We ran PBEsol on fcc Cu asymmetric 52.2° Σ75 GB (3 -4 0)/(2 -11 10) with O segregation (energetically lowest configuration sampled, 2.09 solute atoms per square nanometre) (remark: not checked against measurements; the solute changed the boundary's structure) and found that its ΔE_seg averaged per solute atom, reference most stable site in bulk Cu (negative = bound) is -1.29 eV.